Calculated properties

Formula	Space group	Theory	Result
NiPd3	Pmm2	r2SCAN	logarithmic volume derivative of the magnetic moment 0.22; K 175 GPa
LaSbTe	#62	r²SCAN+rVV10	D(EF) 0.055 per eV per atom